First-principles data

| crystal | symmetry | theory | result |
|---|---|---|---|
| CN5O2Rb | Cc, monoclinic | DFT-r2SCAN | upper limit of the phonon spectrum 1569 cm⁻¹; highest zone-centre LO frequency 1569 cm⁻¹; phonon band center 623 cm⁻¹; TD derived from the average phonon frequency 1194 K; maximum phonon gap 194 cm⁻¹; zero-point vibrational energy (ZPVE) 115.8 meV atom⁻¹ |
| CaIn2Se4 | Cccm | r2SCAN+rVV10 | upper limit of the phonon spectrum 256 cm⁻¹; phonon band center 131 cm⁻¹; TD derived from the average phonon frequency 251 K; maximum phonon gap 0 cm⁻¹; zero-point vibrational energy (ZPVE) 24.3 meV atom⁻¹; specific heat at constant volume at 298 K 0.286 kJ/(kg K) |